{"compound": "orthorhombic Ta2NbN3 (tantalum niobium nitride)", "space_group": "Amm2", "system": "neutral point defect V_Nb, 30-atom cell", "method": "r2SCAN", "electronic density of states near the Fermi level (within about 0.4 eV) [states/eV per atom]": 0.182}
{"compound": "monoclinic V-Ru-Ir-Rh compound V2RuIrRh8", "space_group": "C2/m", "method": "rev-vdW-DF2", "electronic density of states near the Fermi level (within about 0.4 eV) [states/eV per atom]": 0.952}
{"compound": "tetragonal KBa3Nb4O12 (potassium barium niobium oxide)", "space_group": "P4/mmm", "method": "WC", "electronic density of states near the Fermi level (within about 0.4 eV) [states/eV per atom]": 0.224}
{"compound": "tetragonal Au7GaSn2Sb2 (gold gallium tin antimonide)", "space_group": "I4/mmm", "system": "neutral point defect Sn_Au (6-fold site), 24-atom cell", "method": "r2SCAN", "electronic density of states near the Fermi level (within about 0.4 eV) [states/eV per atom]": 0.415}
{"compound": "hexagonal Ni-In-Sn compound Ni3InSn2", "space_group": "P6/mmm", "system": "neutral point defect V_Sn, 36-atom cell", "method": "PBEsol", "electronic density of states near the Fermi level (within about 0.4 eV) [states/eV per atom]": 0.471}
{"compound": "orthorhombic Mo-Ru-Co compound MoRu4Co3", "space_group": "Cmm2", "system": "point defect W_Mo, 1 in 4", "method": "r2SCAN", "electronic density of states near the Fermi level (within about 0.4 eV) [states/eV per atom]": 0.974, "degree of spin polarisation around EF [%]": -7.18, "total spin magnetic moment of the cell [Bohr magnetons]": 15.8, "maximum spin magnetic moment on a single atom [Bohr magnetons]": 1.476}
{"compound": "Cr3Si-type Ti3Pt", "system": "point defect In_Ti, 1 in 24", "method": "OFR2", "electronic density of states near the Fermi level (within about 0.4 eV) [states/eV per atom]": 1.157}
{"compound": "La2Co5B4", "space_group": "Fmmm", "system": "Fe substituting for Co (site 2 of 3), 1 in 15", "method": "r2SCAN", "electronic density of states near the Fermi level (within about 0.4 eV) [states/eV per atom]": 0.382}